1. CH3CH2CH2CH/Co(0001) adsorption system: rev-vdW-DF2 shortest C-Co distance (adsorbate C, surface Co) 1.95 angstrom, shortest H-Co distance (adsorbate H, surface Co) 1.66 angstrom, C–H bond length in the adsorbate 1.20 angstrom, max. C-C bond length (adsorbate) 1.54 angstrom
2. C2(ads) on CoSi(100) with Co/Si termination: rev-vdW-DF2 shortest C-Co distance (adsorbate C, surface Co) 1.86 angstrom, shortest C-Si distance (adsorbate C, surface Si) 1.96 angstrom, adsorbate C–C bond length 1.33 angstrom
3. CCC(ads) on CoAl(110) with Al/Co termination: rev-vdW-DF2 (remark: the program warned about an electronic state) shortest C-Co distance (adsorbate C, surface Co) 1.86 angstrom, shortest C-Al distance (adsorbate C, surface Al) 2.15 angstrom, adsorbate C–C bond length 1.35 angstrom
4. Mo(CO)6/CoSi2(111) adsorption system, bare substrate with Si-Co-Si trilayer termination, adsorbed as the whole molecule, 0.91 per square nanometre: rev-vdW-DF2 (remark: at best metastable, as a reacted form is lower in r2SCAN+rVV10) shortest adsorbate–surface C–Co distance 1.78 angstrom